Calculated properties

1. charge-compensated Dy-doped tetragonal HfO2 (P42/nmc) with Dy on 12.5% of cation sites and vacancies on 3.12% of O sites, zero pressure, one Hf28Dy4O62 SQS: r²SCAN+rVV10 (remark: the tetragonal cell is distorted, and is tetragonal only on average) mean Bader charge on Dy atoms 2.22 e, mean Bader charge on Hf atoms 2.73 e, mean Bader charge on O atoms -1.38 e
2. the gas-phase dissociative ionization e⁻ + La(tBu)Cl2 → LaCl2⁺ + tBu + 2 e⁻: r²SCAN-D4//ωB97X-D3(BJ) (remark: not checked against measurements) thermodynamic threshold energy at 0 K 8.20 eV
3. a free-standing (111) film of 3 cation layers cut from non-polar orthorhombic (Pbcn) ZrO2, indexed on a 5.0 × 5.6 × 5.2 Å cell, bare: HSE06 on r²SCAN+rVV10 geometries (remark: not checked against measurements; the Pbcn crystal isn't quite a minimum; the film left that phase as it relaxed, and what it became depends on the search) slab energy in excess of the bulk crystal divided by the total area of both surfaces 1.106 J/m^2, energy difference E − Em (m: bulk monoclinic P21/c phase) 666.7 meV per cation, absolute vacuum-level difference between the two surfaces 0.00 eV
4. barium iridium boride BaIr2B2 (space group I4/mmm), relaxed using the r2SCAN functional: r²SCAN + SOC + Boltzmann transport with a constant relaxation time (remark: the same calculation in r2SCAN missed its lab check on Hall coefficients for a constant mean free path) low-field Hall coefficient R0 for H ∥ a at T = 295 K -10.6 ×10⁻¹⁰ m³/C, low-field ordinary RH (295 K, H ∥ c) 9.62 ×10⁻¹⁰ m³/C, orientation-averaged normal Hall coefficient at 295 K (low field, negative for n-type conduction) -3.86 ×10⁻¹⁰ m³/C